Simulation summary

PBEsol run on Ba2 Bi1 O1 P1 Zn2 (Cm) finished: volume = 23.8 Å³/atom
rev-vdW-DF2 run on Nb1 Se4 Sn2 Te2 (P3m1) finished: volume = 26.1 Å³/atom
MACE-MPA-0 (machine-learned potential) run on Ba3SiO (Pm-3m) finished: volume = 31.1 Å³/atom
MACE-MPA-0 (machine-learned potential) run on ordered W0.4Mo0.6 (C2/m) finished: volume = 15.8 Å³/atom
MEAM (force field) run on Cr6 Fe7 (R-3m), +2% (0001) biaxial strain finished: volume = 12.5 Å³/atom
r²SCAN run on Cd5 Hg2 S1 Te6 (Cm), -2.4% (001) biaxial strain finished: volume = 33.1 Å³/atom
PBEsol run on Au3 In4 Ni5 (P3m1) finished: volume = 15.3 Å³/atom
HSE06 run on Lu2 Ni2 O7 (Fd-3m) finished: volume = 10.3 Å³/atom